First-principles data

BaAs2O6 (P-31m), electrons
functional: r2SCAN+SOC
thermopower at 600 K for a doping level of 1e+18 cm⁻³: -492 μV/K
thermopower at 600 K for a doping level of 1e+19 cm⁻³: -296 μV/K
thermopower at 600 K for a doping level of 1e+20 cm⁻³: -124 μV/K

Ga2ZnTe4 (P-42m), holes in the valence band
functional: r2SCAN+SOC
remark: The undoped crystal's own electrons and holes change the coefficient by 10 μV/K or more up to 10¹⁸ per cm³ at 900 K, and the second set's often at heavier doping and lower temperature too. Those values hang on the gap, and on giving electrons and holes the same relaxation time. r2SCAN usually makes a gap too narrow. HSE06 gives these bands a gap of 1.08 eV
thermopower at 600 K for a doping level of 1e+18 cm⁻³: 586 μV/K
thermopower at 600 K for a doping level of 1e+19 cm⁻³: 392 μV/K
thermopower at 600 K for a doping level of 1e+20 cm⁻³: 210 μV/K
thermopower at 600 K for a doping level of 1e+21 cm⁻³: 81 μV/K

TiCs2F6 (Fm-3m), negative charge carriers (e⁻)
functional: HSE06+SOC
remark: The electrons are so heavy that they may hop rather than move in bands, which the calculation assumes
thermopower at 600 K for a doping level of 1e+18 cm⁻³: -869 μV/K
thermopower at 600 K for a doping level of 1e+19 cm⁻³: -671 μV/K
thermopower at 600 K for a doping level of 1e+20 cm⁻³: -472 μV/K
thermopower at 600 K for a doping level of 1e+21 cm⁻³: -272 μV/K

GeSe (R-3m), holes in the valence band
functional: HSE06+SOC
thermopower at 600 K for a doping level of 1e+18 cm⁻³: -94 μV/K
thermopower at 600 K for a doping level of 1e+19 cm⁻³: 93 μV/K
thermopower at 600 K for a doping level of 1e+20 cm⁻³: 139 μV/K

Ag2BaGeSeS3 (P1), negative charge carriers (e⁻)
functional: HSE06+SOC
thermopower at 600 K for a doping level of 1e+18 cm⁻³: -478 μV/K
thermopower at 600 K for a doping level of 1e+19 cm⁻³: -288 μV/K
thermopower at 600 K for a doping level of 1e+20 cm⁻³: -132 μV/K

TiLaNaO4 (P4/nmm), negative charge carriers (e⁻)
functional: r2SCAN+SOC
thermopower at 600 K for a doping level of 1e+18 cm⁻³: -627 μV/K
thermopower at 600 K for a doping level of 1e+19 cm⁻³: -429 μV/K
thermopower at 600 K for a doping level of 1e+20 cm⁻³: -231 μV/K
thermopower at 600 K for a doping level of 1e+21 cm⁻³: -56 μV/K

Mg4TeSe2S (P-4m2), holes
functional: r2SCAN+SOC
thermopower at 600 K for a doping level of 1e+18 cm⁻³: 716 μV/K
thermopower at 600 K for a doping level of 1e+19 cm⁻³: 518 μV/K
thermopower at 600 K for a doping level of 1e+20 cm⁻³: 320 μV/K
thermopower at 600 K for a doping level of 1e+21 cm⁻³: 120 μV/K

CaSb2F12 (P-1), holes in the valence band
functional: r2SCAN+SOC
remark: The holes are so heavy that they may hop rather than move in bands, which the calculation assumes
thermopower at 600 K for a doping level of 1e+18 cm⁻³: 926 μV/K
thermopower at 600 K for a doping level of 1e+19 cm⁻³: 728 μV/K
thermopower at 600 K for a doping level of 1e+20 cm⁻³: 530 μV/K
thermopower at 600 K for a doping level of 1e+21 cm⁻³: 331 μV/K

ZnTe (P6_422), negative charge carriers (e⁻)
functional: r2SCAN+SOC
remark: The undoped crystal's own electrons and holes change the coefficient by 10 μV/K or more up to 10¹⁸ per cm³ at 900 K, and the second set's often at heavier doping and lower temperature too. Those values hang on the gap, and on giving electrons and holes the same relaxation time. r2SCAN usually makes a gap too narrow. HSE06 gives these bands a gap of 1.28 eV
thermopower at 600 K for a doping level of 1e+18 cm⁻³: -488 μV/K
thermopower at 600 K for a doping level of 1e+19 cm⁻³: -294 μV/K
thermopower at 600 K for a doping level of 1e+20 cm⁻³: -126 μV/K

BaCu2SiTe4 (I222), holes
functional: r2SCAN+SOC
remark: The undoped crystal's own electrons and holes change the coefficient by 10 μV/K or more up to 10¹⁹ per cm³ at 300 K, up to 10¹⁹ at 600 K and up to 10²⁰ at 900 K, and the second set's often at heavier doping and lower temperature too. Those values, of which some even have their sign reversed, hang on the gap, and on giving electrons and holes the same relaxation time. r2SCAN usually makes a gap too narrow. HSE06 gives these bands a gap of 0.59 eV
thermopower at 600 K for a doping level of 1e+18 cm⁻³: -21 μV/K
thermopower at 600 K for a doping level of 1e+19 cm⁻³: 97 μV/K
thermopower at 600 K for a doping level of 1e+20 cm⁻³: 126 μV/K

Mg2C3 (C2/m), negative charge carriers (e⁻)
functional: r2SCAN+SOC
thermopower at 600 K for a doping level of 1e+18 cm⁻³: -555 μV/K
thermopower at 600 K for a doping level of 1e+19 cm⁻³: -361 μV/K
thermopower at 600 K for a doping level of 1e+20 cm⁻³: -198 μV/K
thermopower at 600 K for a doping level of 1e+21 cm⁻³: -89 μV/K

K2SiO2N2H4 (P2_1/c), negative charge carriers (e⁻)
functional: r2SCAN+SOC
thermopower at 600 K for a doping level of 1e+18 cm⁻³: -490 μV/K
thermopower at 600 K for a doping level of 1e+19 cm⁻³: -294 μV/K
thermopower at 600 K for a doping level of 1e+20 cm⁻³: -122 μV/K

NbInCaO5 (C2/c), negative charge carriers (e⁻)
functional: HSE06+SOC
thermopower at 600 K for a doping level of 1e+18 cm⁻³: -542 μV/K
thermopower at 600 K for a doping level of 1e+19 cm⁻³: -347 μV/K
thermopower at 600 K for a doping level of 1e+20 cm⁻³: -175 μV/K
thermopower at 600 K for a doping level of 1e+21 cm⁻³: -104 μV/K

ordered CdTe0.5Se0.5 (P-4m2), holes in the valence band
functional: r2SCAN+SOC
remark: The undoped crystal's own electrons and holes change the coefficient by 10 μV/K or more up to 10¹⁸ per cm³ at 900 K, and the second set's often at heavier doping and lower temperature too. Those values hang on the gap, and on giving electrons and holes the same relaxation time. r2SCAN usually makes a gap too narrow. HSE06 gives these bands a gap of 1.11 eV
thermopower at 600 K for a doping level of 1e+18 cm⁻³: 570 μV/K
thermopower at 600 K for a doping level of 1e+19 cm⁻³: 376 μV/K
thermopower at 600 K for a doping level of 1e+20 cm⁻³: 199 μV/K
thermopower at 600 K for a doping level of 1e+21 cm⁻³: 76 μV/K

BiMgBa2Sb (Cmc2_1), holes in the valence band
functional: r2SCAN+SOC
remark: The undoped crystal's own electrons and holes change the coefficient by 10 μV/K or more up to 10¹⁸ per cm³ at 900 K, and the second set's often at heavier doping and lower temperature too. Those values hang on the gap, and on giving electrons and holes the same relaxation time. r2SCAN usually makes a gap too narrow. HSE06 gives these bands a gap of 0.82 eV
thermopower at 600 K for a doping level of 1e+18 cm⁻³: 535 μV/K
thermopower at 600 K for a doping level of 1e+19 cm⁻³: 342 μV/K
thermopower at 600 K for a doping level of 1e+20 cm⁻³: 167 μV/K
thermopower at 600 K for a doping level of 1e+21 cm⁻³: 45 μV/K

Cu2La2O2TeSe (P4mm), holes in the valence band
functional: HSE06+SOC
thermopower at 600 K for a doping level of 1e+18 cm⁻³: 558 μV/K
thermopower at 600 K for a doping level of 1e+19 cm⁻³: 362 μV/K
thermopower at 600 K for a doping level of 1e+20 cm⁻³: 187 μV/K
thermopower at 600 K for a doping level of 1e+21 cm⁻³: 78 μV/K